## BaCa2Au2 intermetallic (Cmc21), neutral Ca vacancy (V_Ca) (4-fold site), 30-atom cell, from the pure elements
BEEF-vdW results
remark: doubtful: it includes the strain energy of another functional's geometry
defect formation energy: 1.10 eV

## Y4Al2O (yttrium aluminum oxide) (I4/mmm), (100)-oriented surface, 6.8 Å film
GGA-PBEsol results
work function: 2.99 eV